{"compound": "CuIn2AsSe2", "space_group": "I-4m2", "system": "-1.5% (001) biaxial strain", "method": "MACE-MPA-0 (machine-learned potential)", "energy relative to the unstrained cell [meV/atom]": 1.990, "mean in-plane stress, positive in tension [GPa]": -0.769}
{"compound": "InCdGaF6", "space_group": "P312", "system": "+2.4% biaxial strain in the (0001) plane", "method": "PBEsol", "energy relative to the unstrained cell [meV/atom]": 5.400, "mean in-plane stress, positive in tension [GPa]": 2.165}